With transition-state theory on ωB97M-V//r2SCAN+rVV10, we obtain for the reaction O-H* + Ru(EtCp)(NC4H4) → O-Ru(NC4H4)* + EtCpH (Ru(EtCp)(NC4H4) = (ethylcyclopentadienyl)(pyrrolyl)ruthenium) on hydroxylated (-111) surface of monoclinic ZrO2, with 4.5 bridging OH groups per nm² (1.33 nm² slab cell, gas phase at 10 Pa) (remark: r2SCAN+rVV10 missed its lab check on sticking probabilities; a higher saddle may lie on the way; an upper limit; with estimated vibrations) a log10 of the site-normalized net reaction rate in s⁻¹ at 150 °C, with competing channels neglected of -18.8, a log10 of the site-normalized net reaction rate in s⁻¹ at 250 °C, with competing channels neglected of -12.0, a log10 of the site-normalized net reaction rate in s⁻¹ at 350 °C, with competing channels neglected of -8.4 and a log10 of the site-normalized net reaction rate in s⁻¹ at 450 °C, with competing channels neglected of -6.9.
Calculations on an O atom (neighbours Ga at 1.89 Å (which has 5 O), In at 2.08 Å (6 O), In at 2.20 Å (6 O)) in amorphous InGaZnO4 of low density (5.53 g/cm³) (defect-free, quenched sample 1, 1 eV broadening, energy scale calibrated to ZnO's measured peak) with r2SCAN with half a core hole (remark: not checked against measurements; a learned potential made the glass) yield an O K-edge XAS peak cross-section (1st of 4 peaks) of 0.95 Mb, an O K-edge absorption cross section at the 2nd of 4 peaks of 0.99 Mb, an absolute height of the 3rd of 4 oxygen K-edge absorption peaks of 0.65 Mb and an absolute height of the 4th of 4 oxygen K-edge XAS peaks of 0.53 Mb.
Calculations on Al(C2H5)I2* → Al(C2H5)I* + I* on the Al-terminated Al3Ti(110) surface with optB88-vdW//rev-vdW-DF2 (remark: the same calculation in rev-vdW-DF2 missed its lab check) yield a reaction barrier measured from the adsorbed reactant of 0.05 eV and an energy of the activated complex relative to the reactant in the gas phase of -2.01 eV.
Calculations on Ag at the Mo(110)/α-Al2O3(0001) coincidence interface with Al-terminated α-Al2O3 (0.77 nm² of interface per solute atom, surface cell ratio 11:4, relative rotation 7.1°, residual Al2O3 strain 2.4% / -3.9%) with GGA-PBEsol (remark: not checked against measurements; an idealized interface, with no sites tried inside the Al2O3; the cell's two interfaces act on each other across the thin layer) yield an E_seg at the most favorable segregation site, relative to a substitutional site in bulk Mo (negative if bound) of -1.24 eV.
Calculations on the gas-phase electron-impact dissociative ionization MoO2Cl(NH2) + e⁻ → Cl⁺ + MoO2(NH2) + 2e⁻ with CCSD(T)//ωB97X-D3(BJ) (remark: not checked against measurements; some of this molecule's thresholds have a large triples correction) yield a thermochemical threshold at 0 K of 17.17 eV.
With harmonic transition-state theory on r2SCAN+rVV10//rev-vdW-DF2, we obtain for cleavage of adsorbed OH into coadsorbed H and O on an Rh(111) surface with a preexisting O coverage of 11.9 nm⁻² (in-plane cell area 1.01 nm²) (remark: the same calculation in rev-vdW-DF2 missed its lab check on clean surfaces' barriers; the slab's lower magnetic state isn't used) a log10 k_fwd (s⁻¹) at 200 °C of -1.0, a log10 k_fwd (s⁻¹) at 300 °C of 1.4, a log10 k_fwd (s⁻¹) at 400 °C of 3.2 and a log10 of the reverse rate constant in s⁻¹ at 300 °C, per site at unit coverages of 4.8.
Calculations on the point defect N_i in α-quartz SiO2 [P3221, #154] (charge -1, atom: O with 1 N at 1.46 Å and 1 Si at 1.83 Å, part of the defect) with HSE06 ΔSCF on r2SCAN geometries (remark: such values missed their lab check) yield a ΔBE(O 1s) vs. defect-free bulk of -2.12 eV.
With RPBE//r2SCAN+rVV10, we obtain for 4H-SiC(0001), with one H on each top Si atom, after adsorbing 4.1 HF per nm² (surface area of 0.98 nm² per cell) (remark: a rebuilt layer, which a real surface needn't reach; on the hexagonally stacked one of this polytype's two terraces; r2SCAN+rVV10 missed its lab check on level shifts) a shift of the vacuum level from the unmodified surface, relative to the potential deep in the slab of 0.39 eV.
With TASK, we obtain for V_O with 2 added H near the a-HfO2/a-InGaZn4O7 interface (6.7 angstroms inside the InGaZn4O7 (amorphous) from interface 1) (remark: one site in one model; the glass itself may hold the carrier; the passivant doesn't stay bonded at the defect; includes a wider rearrangement of the stack; the same calculation in HSE06 missed its lab check) a thermodynamic charge-state transition energy (+4/+2) measured from the valence band top of amorphous InGaZn4O7 of 1.77 eV.
Calculations on the second intermediate in the aqueous cleavage of the Si-Si bond of SiH2(OH)-Si(GeH3)3 (a cluster model of SiGe) by OH⁻ (3 further explicit waters, etchant at 1 mol/L, associative path; at this point: with the bond broken and a new group on the center) with ωB97M-V/SMD//B3LYP-D4 yield an IAO net charge q(Si) of the central atom of 1.37 e and a q_IAO(leaving Si) of -0.36 e.
Calculations on the O_i-N_Ge complex in diamond-cubic Ge [Fd-3m, #227] (using measured cell parameters, net charge -1) with r²SCAN (remark: such values missed their lab check; one k-point can split like atoms by about 0.3 eV) yield an initial-state Ge 2p core-level shift ΔE_B with respect to the perfect crystal for the atom at 3.4 Å from the defect centre of -0.02 eV, an initial-state Ge 2p core-level shift ΔE_B with respect to the perfect crystal for the atom at 3.5 Å from the defect centre of -0.07 eV, an initial-state Ge 2p core-level shift ΔE_B with respect to the perfect crystal for the atom at 3.7 Å from the defect centre of -0.27 eV, an initial-state Ge 2p core-level shift ΔE_B with respect to the perfect crystal for the atom at 3.9 Å from the defect centre of -0.36 eV, an initial-state Ge 2p core-level shift ΔE_B with respect to the perfect crystal for the atom at 4.1 Å from the defect centre of -0.46 eV and an initial-state Ge 2p core-level shift ΔE_B with respect to the perfect crystal for the atom at 4.3 Å from the defect centre of -0.36 eV.
With harmonic transition-state theory on rev-vdW-DF2, we obtain for the reaction W(CH2)(CH3)* → W(CH3)* + CH2* on Si-terminated tetragonal WSi2(112) (remark: this method missed its lab check on barriers) a log10 k_fwd (s⁻¹) at 200 °C of 1.0, a log10 k_fwd (s⁻¹) at 300 °C of 3.2 and a log10 k_fwd (s⁻¹) at 400 °C of 4.8.
Calculations on CH3C(O)2CC(CH)O* dissociation into CH3C(O)O* and CHC(C)O* on Ru(10-15) with rev-vdW-DF2 yield a length of the breaking C-C bond at the TS of 2.16 Å, a transition-state imaginary-mode wavenumber with immobile slab atoms, sign dropped of 440 cm^-1, a net adsorbate charge at the transition state from Bader analysis of -1.78 e and a change in forward activation energy on including zero-point energy of -0.05 eV.
With r²SCAN, we obtain for the point defect Mo_Hf in monoclinic HfO2 [P21/c, #14] (charge +2, atom: O with 1 Mo at 1.85 Å and 2 Hf at 2.21 to 2.28 Å, 1.8 Å from the defect) a net Bader charge on O in the ground state of -1.09 e and a Δq_Bader(O) relative to the pristine bulk of 0.20 e.
Calculations on the point defect Hg_C in C [Fd-3m, #227] (M_tot = 3 μ_B at q = +1, M_tot = 2 μ_B at q = 0) with DD-r2SCAN (remark: the spin is unsure; such values missed their lab check) yield a photon energy of vertical emission on electron capture at charge +1, if radiative of 3.53 eV, a vertical absorption energy for exciting an electron from the defect at charge 0 to the conduction band of 3.82 eV, a vertical emission energy for recombination of a valence band hole with the defect in charge state 0 of 1.76 eV and a vertical photoionization energy for hole emission from charge state +1 of 2.06 eV.
Calculations on gaseous SiF3(SMe) (name: trifluoro(methanethiolato)silane) with ωB97M-V without VV10//ωB97X-D3(BJ) (remark: not checked against measurements) yield a mean static electronic polarizability ⟨α⟩ of 8.23 Å³.
With detailed balance with unit sticking on RPBE//rev-vdW-DF2, we obtain for MoI4 adsorbed on Si-terminated Mo5Si3(110) (remark: the same calculation in rev-vdW-DF2 missed its lab check on binding energies; some starts fell apart, so it may be short-lived) a log10(k_des/s⁻¹) at 200 °C of 1.1, a log10(k_des/s⁻¹) at 300 °C of 4.1 and a log10(k_des/s⁻¹) at 400 °C of 6.2.
Calculations on the aqueous conversion of [Ce(C3H3O4)(OH)(H2O)6]²⁺ (dodecahedral, singlet, ligand bound by 1 carboxyl O, protonated at carboxyl O) to [Ce(C3H3O4)(OH)(H2O)7]²⁺ (tricapped trigonal prismatic, singlet, ligand bound by 1 carboxyl O, protonated at carboxyl O) (balanced by liquid water; ligand, in any protonation state: malonate) with ωB97M-V/SMD//B3LYP-D4 with 12 explicit outer waters and a learned potential's vibrations (remark: not checked against measurements; unsure by about 10 kJ/mol) yield a ΔG° at 25 °C of 24.0 kJ/mol.
With r2SCAN-D4//ωB97X-D3(BJ), we obtain for the gas-phase dissociation MoCpMe(CO)3 → MoMe(CO)3 + Cp (remark: not checked against measurements) a bond cleavage energy at 0 K of 3.79 eV.
Calculations on cubic rocksalt (B1) GaN with 16.7% scandium substitution on the cation sublattice (zero stress, one Ga40Sc8N48 special quasirandom structure (SQS)) with HSE06 on r2SCAN+rVV10 geometries (remark: not checked against measurements) yield an E_VBM − E_VBM(wurtzite), aligned at the anions of 0.50 eV and a conduction band minimum relative to that of the wurtzite phase, anion-aligned of -0.54 eV.
Calculations on the gas-phase reaction MoCp2H2 + H2 → MoCpH3 + CpH with ωB97M-V//PBE0-D3(BJ) (remark: not checked against measurements; the saddle lies below the separated products; the products need a change of spin; oxidative addition wasn't searched) yield a single-step enthalpy of the transition state relative to separated reactants at 298 K of 227.9 kJ/mol, a ΔG‡ (298 K, 1 bar), one step, relative to separated reactants of 259 kJ/mol, a ΔG‡ (500 K, 1 bar), one step, relative to separated reactants of 282 kJ/mol and a ΔG‡ (700 K, 1 bar), one step, relative to separated reactants of 305 kJ/mol.
With LAK on r2SCAN geometries, we obtain for an O atom (bonded to 1 Ga and 2 Zn; 3.14 Å from the defect) at interstitial H (charge +1; as a hydroxyl; nearest metals Zn at 2.5 Å, Zn at 2.6 Å, Zn at 2.6 Å, Zn at 2.9 Å and Zn at 3.0 Å) in amorphous In-Ga-Zn oxide (In:Ga:Zn = 1:1:2) (remark: such values missed their lab check; a learned potential made the glass; includes a lasting rearrangement of the glass) a ¹⁷O quadrupolar coupling constant C_Q of 4.21 MHz.
Calculations on a 4-atom Pt cluster on Pt(111) (lowest form found, unreacted with the surface) with GGA-PBEsol (remark: the same calculation in r2SCAN+rVV10 missed its lab check) yield a binding energy per atom relative to isolated adatoms (positive = bound) of 0.46 eV, a reaction energy for cluster(N) → cluster(N−1) + isolated adatom, all adsorbed of 0.58 eV, an E_form per atom (vs. bulk metal) of 0.96 eV and a fragmentation energy into adsorbed clusters of 2 and 2 atoms of 0.99 eV.
Calculations on the reaction Si3H8(g) + H* → Si2H5* + SiH4(g) (exchange with a surface group; the molecule's Si atom gives one of its own H atoms to the leaving group, and takes the surface's) at a surface Ge atom next to Ge on Si(001)-2x1:H (A = 2.36 nm² per surface cell) with r2SCAN+rVV10 yield a lower bound on ν_imag at the transition state of 119 cm^-1.